DFT results

Au (space group Fm-3m), cleavage through a sheet of Sn on Au sites in the (111) plane, 3.39 Sn per nm² or 1 per 4 primitive cells of the plane, neutral cell, cut between atomic planes 2.38 Å apart; DFT-r2SCAN (remark: not checked against measurements); change in rigid work of separation per Sn atom relative to the pure crystal: -0.74 eV; maximum traction under rigid separation: 9.70 GPa; relative shift of the maximum traction from the pure-crystal value: -24.9 %
cobalt (Co) (space group P63/mmc, no. 194), cleavage through a sheet of Sn on Co sites in the (0001) plane, Γ_Sn = 4.78 nm⁻² (1 per 4 primitive 2D cells), cell charge q = 0, cleaved between atomic planes spaced by 1.98 Å; r2SCAN on rescaled PBEsol geometries (remark: not checked against measurements); change in rigid work of separation per Sn atom relative to the pure crystal: -1.53 eV; critical cleavage stress σc for rigid separation, estimated at the PBEsol peak-stress opening: 25.3 GPa; relative shift of the maximum traction from the pure-crystal value, estimated at the opening of maximum traction in PBEsol: -27.1 %